{"compound": "S5SeZn6", "space_group": "No. 156", "system": "neutral V_S center (site 3 of 5), 36-atom host supercell, chemical potentials taken from the elemental phases", "method": "PET-MAD-S 1.6+D3(BJ) (machine-learned potential)", "defect formation energy [eV]": 4.28}
{"compound": "AlAs3Ga2", "space_group": "No. 44", "system": "Hg_Ga center, 1 out of 10", "method": "GGA-PBEsol", "lattice constant a [Å]": 4.040, "lattice constant b [Å]": 12.07, "lattice constant c [Å]": 5.727, "mean distance from the doped site to its 4 nearest neighbours [Å]": 2.594, "change in volume per atom [%]": 1.162}
{"compound": "GeSiTi(001) surface", "space_group": "No. 15", "system": "thickness t = 6.5 Å", "method": "PET-OMAD-S (machine-learned potential)", "surface energy [J/m2]": 1.83}
{"compound": "MoN2Ti(10-10) surface", "space_group": "No. 164", "system": "thickness t = 9.8 Å", "method": "revPBE", "remark": "doubtful: it includes the strain energy of another functional's geometry", "surface energy [J/m2]": 1.73}
{"compound": "InGaAsSb", "space_group": "R3m", "system": "(11-20) surface, 4.4 Å film", "method": "GGA-PBE", "surface energy [J/m2]": 0.36}
{"compound": "TiIrSi2", "space_group": "P21/m", "system": "(010) surface, 4.0 Å film", "method": "PET-OMAD-S (machine-learned potential)", "surface energy [J/m2]": 1.76}
{"compound": "orthorhombic tridymite (SiO2)", "space_group": "C2221", "system": "(110) surface, 13.2 Å film", "method": "HSE06@PBE", "calculated band gap [eV]": 3.50, "experiment": "bulk SiO2 (phase not stated): band gap = 9.0 eV (300 K)"}
{"compound": "Hf2S4Se3TeZr2", "system": "two-dimensional (2D) nanosheet", "method": "HSEsol", "ionization energy [eV]": 5.78}
{"compound": "BiSbTe3", "space_group": "No. 160", "system": "two-dimensional (2D) nanosheet, thickness of 2 layers", "method": "PBE+D3(BJ)", "remark": "doubtful", "ionization energy [eV]": 4.86}
{"compound": "Nb3V", "space_group": "No. 225", "method": "PET-OMAD-S (machine-learned potential)", "bulk modulus [GPa]": 148}
{"compound": "MgAg6Zn", "space_group": "P4/mmm", "system": "neutral Mg interstitial, 32-atom cell", "method": "DFT-LDA", "density of states within about 0.4 eV of the Fermi level [states/eV per atom]": 0.269}
{"compound": "AgAsIP", "space_group": "No. 25", "method": "GGA-PBEsol", "lattice constant a [Å]": 3.445, "lattice constant b [Å]": 4.375, "lattice constant c [Å]": 6.098, "density [g/cm³]": 6.156, "mean distance to the nearest neighbour [Å]": 2.556, "shortest distance between two atoms [Å]": 2.292}
{"compound": "AsCaSY", "space_group": "No. 123", "method": "SevenNet-l3i5 (machine-learned potential)", "remark": "without LO-TO splitting", "top optical phonon [cm-1]": 223}
{"compound": "SSeSn", "space_group": "No. 12", "method": "HSE", "calculated smallest direct gap [eV]": 1.746}
{"compound": "GeHfSi3Ti", "space_group": "No. 5", "method": "MACE-MPA-0 (machine-learned potential)", "remark": "without LO-TO splitting", "top optical phonon [cm-1]": 320}
{"compound": "Cd2MgTe4Zn(010) surface", "space_group": "No. 8", "system": "thickness t = 6.9 Å", "method": "PW91", "electron affinity [eV]": 3.67}
{"compound": "AlB2N2P(100) surface", "space_group": "No. 44", "system": "thickness t = 6.4 Å", "method": "PET-MAD-S 1.6 (machine-learned potential)", "surface energy [J/m2]": 2.25}
{"compound": "Y2GeMoS8", "space_group": "I-4m2", "method": "DFT-LDA", "remark": "doubtful: it includes the strain energy of another functional's geometry", "energy of formation [eV/atom]": -1.13}
{"compound": "B2 CoAl", "space_group": "Pm-3m", "method": "r²SCAN", "remark": "doubtful", "density of states within about 0.4 eV of the Fermi level [states/eV per atom]": 0.372}
{"compound": "BaI2", "space_group": "P-62m", "system": "Se substituting for I (4-fold site), 16.7% Se", "method": "HSE06+D3(BJ)", "calculated widest gap near the Fermi level [eV]": 1.874, "calculated gap between filled and empty levels [eV]": 1.466, "net spin moment of the cell [μB]": 1, "largest spin moment on one atom [μB]": 0.394}
{"compound": "Al2GaInO6", "space_group": "No. 146", "system": "Sn_Ga center, 1 out of 4", "method": "GGA-PBE", "remark": "doubtful", "net spin moment of the cell [μB]": 0.477, "largest spin moment on one atom [μB]": 0.139}
{"compound": "AlGaNP", "space_group": "No. 156", "system": "neutral V_P center (next to 1 Al and 3 Ga), 32-atom supercell, -1% in-plane biaxial strain, (0001)-oriented in the ordered crystal's frame, pure-element reservoirs", "method": "GGA-PBE", "remark": "doubtful: it includes the strain energy of another functional's geometry", "defect formation energy [eV]": 0.44}
{"compound": "CdO3Sn", "system": "(0001) slab, film thickness ~15 Å, plane indexed on the ordered lattice, Sr replacing the outermost Cd atoms", "method": "PBE+D3", "calculated smallest direct gap [eV]": 1.763}
{"compound": "AgBiCs2", "space_group": "No. 63", "method": "HSE", "calculated band gap [eV]": 1.22}
{"compound": "C3Ta2Ti(001) surface", "space_group": "No. 139", "system": "thickness t = 13.2 Å", "method": "GGA-PBEsol", "calculated band gap [eV]": 0.00}
{"compound": "NbSi4Ti(110) surface", "space_group": "No. 22", "system": "thickness t = 6.2 Å", "method": "GGA-PBEsol", "mean distance to the nearest neighbour [Å]": 2.445, "distance between the film's outermost nuclei [Å]": 5.561, "shortest distance between two atoms [Å]": 2.377}
{"compound": "HfN2Zr", "space_group": "No. 156", "system": "Ti_Zr center (site 3 of 3), 11.1% Ti substitution", "method": "GGA-PBE", "lattice constant a [Å]": 3.216, "lattice constant c [Å]": 15.79, "mean distance from the doped site to its 6 nearest neighbours [Å]": 2.244, "change in volume per atom [%]": -1.060}
{"compound": "I2N2TiZr", "space_group": "No. 25", "system": "two-dimensional (2D) nanosheet, 1 monolayer", "method": "DFT-LDA", "remark": "doubtful", "ionization energy [eV]": 5.70}
{"compound": "AlIn2N3", "space_group": "No. 36", "system": "neutral V_Al center, 24-atom host supercell, chemical potentials taken from the elemental phases", "method": "AM05", "remark": "doubtful: it includes the strain energy of another functional's geometry", "defect formation energy [eV]": 8.80}
{"compound": "TaTe4Zr", "space_group": "No. 164", "system": "Sb_Ta center, 1 out of 4", "method": "r²SCAN", "remark": "doubtful: it includes the strain energy of another functional's geometry", "substitution energy [eV]": 0.85}
{"compound": "anatase TiO2", "space_group": "I41/amd", "system": "(110) surface, 4.0 Å film", "method": "WC", "electron affinity [eV]": 4.17, "experiment": "TiO2 (anatase, I41/amd): electron affinity = 4.1 eV (conduction band minimum relative to vacuum)"}
{"compound": "GeO6Si2", "space_group": "No. 21", "method": "GGA-PBE", "density [g/cm³]": 2.785, "mean distance to the nearest neighbour [Å]": 1.637, "lattice constant a [Å]": 5.167, "lattice constant b [Å]": 9.103, "lattice constant c [Å]": 5.700, "mean distance from Si to its 4 nearest neighbours [Å]": 1.624}